Task: estimate the MACE-MPA-0 (machine-learned potential) result for Li$_{3}$CuAgO$_{4}$ (lithium copper silver oxide) (No. 8).
Answer: ΔE$_{f}$ -1.24 eV/atom

Q: What does rVV10 give for a sheet of Bi$_{3}$S$_{4}$Sb$_{3}$Te$_{5}$ (No. 1) (1 ML)?
A: The ΔE$_{f}$ is -0.17 eV/atom.

Q: What does PBEsol give for Zn$_{3}$Tl$_{2}$Se$_{6}$ (zinc thallium selenide) (No. 146)?
A: The ΔE$_{f}$ is -0.42 eV/atom.

Q: What does OFR2 give for BaPtZn intermetallic (No. 194) (remark: doubtful: it includes the strain energy of another functional's geometry)?
A: The ΔE$_{f}$ is -0.68 eV/atom.

Task: estimate the PBEsol result for Mn$_{8}$Ga$_{3}$Ge (manganese gallium germanide) (No. 38).
Answer: ΔE$_{f}$ 0.03 eV/atom

Task: estimate the r²SCAN+SOC result for C$_{2}$N$_{3}$NbZr$_{4}$ (No. 160) (remark: doubtful: it includes the strain energy of another functional's geometry).
Answer: ΔE$_{f}$ -1.45 eV/atom

Task: estimate the r²SCAN result for TaVMnOs intermetallic (No. 139).
Answer: ΔE$_{f}$ -0.22 eV/atom

Task: estimate the PET-OMat-S (machine-learned potential) result for Au3Zn5Cu3 (Cm).
Answer: ΔE$_{f}$ -0.16 eV/atom

Task: estimate the PBEsol+D3(BJ) result for LaLu3O6 (Cm) (remark: doubtful: it includes the strain energy of another functional's geometry).
Answer: ΔE$_{f}$ -3.67 eV/atom

Q: What does rev-vdW-DF2 give for ScZrRuGa intermetallic (No. 99) (remark: doubtful: it includes the strain energy of another functional's geometry)?
A: The ΔE$_{f}$ is -0.64 eV/atom.

Task: estimate the r²SCAN+rVV10 result for Mo2PtSe6 (C2/m).
Answer: ΔE$_{f}$ -0.54 eV/atom

Q: What does PBEsol give for Sc$_{5}$S$_{2}$ (scandium sulfide) (No. 15)?
A: The ΔE$_{f}$ is -1.10 eV/atom.